Simulation summary

Compound, Symmetry, Case, Functional, Remark, Result
BaAg2Si, R3m, -, HISS, -, electronic density of states near the Fermi level (within about 0.2 eV) 0.443 states/eV per atom; ⟨vF⟩ 4.331 10⁵ m/s
AlB2-type B2Hf, No. 191, -, r²SCAN, -, electronic density of states near the Fermi level (within about 0.2 eV) 0.090 states/eV per atom
CoFeNi, No. 156, on the lattice of RuCoNi, HSE, doubtful: the cell isn't fully relaxed, electronic density of states near the Fermi level (within about 0.2 eV) 0.519 states/eV per atom; electron spin polarization in an energy window around EF -55.97 %; maximum site-projected spin moment 3.153 μ_B
BiNa2S6Ta, No. 148, -, DFT-LDA, -, electronic density of states near the Fermi level (within about 0.2 eV) 0.642 states/eV per atom